Computed values

| Crystal | Space group | Theory | Remark | Result |
|---|---|---|---|---|
| Sr2TaMoO6 | Fm-3m | r2SCAN+U | - | minimum Ta–O interatomic distance 1.97 Å; minimum Mo–O interatomic distance 2.08 Å; minimum Sr–O interatomic distance 2.86 Å |
| MnPdSb4 | P2/m | DFT (r2SCAN) | - | C46 1.2 GPa |
| RhRuSbTi | I4̄m2, tetragonal | DFT (r2SCAN) | - | Ru NQCC (absolute value) 24.7 MHz; Ru NQR frequency ν_NQR (highest line) 7.40 MHz; zz component of the Rh electric-field-gradient tensor in its principal axis system -1.71 ×10²¹ V/m²; EFG asymmetry parameter η at the Rh site 0.00; zz component of the Sb electric-field-gradient tensor in its principal axis system 3.16 ×10²¹ V/m²; EFG asymmetry parameter η at the Sb site 0.00 |
| Ac₂CeRb₃Se₆ | C2/m, monoclinic | r2SCAN+rVV10 | - | occupation n_4p per Rb atom 6.0; normalized first moment of the occupied Rb 4p projected density of states about the VBM -11.49 eV; occupation n_5d per Ce atom 1.7; occupation n_4f per Ce atom 1.2; normalized first moment of the occupied Ce 4f projected density of states about the VBM -0.20 eV; occupation n_6d per Ac atom 1.8 |
| UNi2Sn | Fm-3m | DFT (r2SCAN) | - | B_0 134 GPa |
| YRu4Sb12 | Im-3 | DFT (r2SCAN) | - | real part of the dielectric function at 633 nm 16; imaginary relative permittivity (2nk) at 633 nm 18 |
| CdCl₆Ru | C2/m, monoclinic | r2SCAN+rVV10 | - | ΔE_f -0.95 eV per atom |
| CuErO₈W₂ | P1̄, triclinic | DFT (r2SCAN) | - | bulk-to-shear modulus ratio 1.95; longitudinal sound velocity v_L 4.67 km/s; shear sound velocity 2.57 km/s; v_m 2.87 km/s; characteristic Debye temperature Θ 367 K; theoretical minimum κ_L 1.0 W/mK |
| MnP₂RuSr | I4̄m2, tetragonal | DFT (r2SCAN) | metallic, and in good metals electrons carry most of the heat | bulk-to-shear modulus ratio 1.91; longitudinal sound velocity v_L 4.96 km/s; shear sound velocity 2.75 km/s; v_m 3.07 km/s; characteristic Debye temperature Θ 347 K; theoretical minimum κ_L 0.84 W/mK |
| Cl₄CuGa | Pna2₁, orthorhombic | DFT (r2SCAN) | - | CBM effective mass 0.55 m₀ |
| MgAgSn2 | P4/mmm | DFT (r2SCAN) | - | (ρλ)_max (worst transport axis) 11.4 ×10⁻¹⁶ Ω m² |
| Cr₅InSe₈ | Cm, monoclinic | r2SCAN shifted to the HSE06 gap | - | RI (long-wavelength limit) 3.54; optical dielectric constant 12.5; refractive index at 589 nm 3.55; birefringence in the long-wavelength limit 0.232; birefringence at 589 nm 0.901; direct absorption onset at α = 1 μm⁻¹ 1.15 eV |